Simulation summary

* Na2SrNi2O6 (C2/c): r2SCAN+U energy of formation -1.43 eV per atom
* MgCoC (P63/mmc): r²SCAN energy of formation 0.30 eV per atom
* Ag2Bi2O3 (P-1): r2SCAN+rVV10 energy of formation -0.89 eV per atom
* Ca3ZnCoO6 (C2/c): r2SCAN+U energy of formation -2.35 eV per atom
* PdTe7O15 (P1): HSE06+D3 energy of formation -0.90 eV per atom
* Bi2IrO6 (R3): r²SCAN energy of formation -0.99 eV per atom
* Ta6Co6Be (R-3m): r²SCAN energy of formation -0.17 eV per atom
* InTi3N3 (P4/mmm): r²SCAN energy of formation -1.46 eV per atom
* CoCr3Te6 (P-31c): r²SCAN energy of formation -0.31 eV per atom
* La5YGe4 (R-3): r²SCAN energy of formation -0.88 eV per atom
* CaCO3 (P63/mmc): r²SCAN energy of formation -2.33 eV per atom [measured: CaCO3 (R-3c): formation enthalpy -1207.6 kJ/mol, or -2.5032 eV/atom (298 K)]
* Ca2MnO4 (I41/acd): r2SCAN+U energy of formation -2.78 eV per atom